Computed values

Crystal  Space group  Case  Theory  First structural phase transition temperature (change in average-structure symmetry, MD with a universal MLIP) [K]
ZrCu  Pm-3m  temperature: 1200  PET-OMat, by heating in classical dynamics  112
Na₂Ca(CO₃)₂  P1  temperature: 800  PET-MAD, by heating in classical dynamics  125